| Formula | Space group | System | Theory | Remark | Result |
|---|---|---|---|---|---|
| rhombohedral Ag₅Sn | R32 | (101̄0) biaxial strain, ε = +2.4% | r2SCAN+D3(BJ)-ATM | - | density of states within about 0.2 eV of the Fermi level 0.255 states/eV per atom; energy relative to the unstrained cell 8.204 meV/atom; mean in-plane stress, positive in tension 3.032 GPa |
| Ti3S3Se2Te | P3m1 | - | rVV10 | - | volume 22.0 Å³ per atom |
| monoclinic CaLaCoCu | C2 | - | PBEsol+DMFT | - | largest lasting moment of a d shell in the paramagnet 0.260 μB; largest instantaneous moment of a d shell 1.435 μB; mass enhancement of the quasiparticles 1.273 |
| CdHgMn2Te4 | P3m1 | on the lattice of CdHgZn2Te4 | PET-OMat-S (machine-learned potential) | without LO-TO splitting | top optical phonon 189 cm⁻¹ |